1. BaFeAsO6 (P312): HSE06 hybrid DFT (remark: not the ground state) electron effective mass m* 1.24 mₑ
2. SnGeAs2 (I-42d): HSE06 hybrid DFT electronic density of states near the Fermi level (within about 0.4 eV) 0.189 states/eV per atom
3. AuAlS2 (R-3m): r2SCAN+D3(BJ) (remark: without LO-TO splitting) highest optical phonon frequency at Γ 481 cm^-1
4. PtAgCu (I4mm): DFT (PBEsol) room-temperature resistivity 3.2 μΩ cm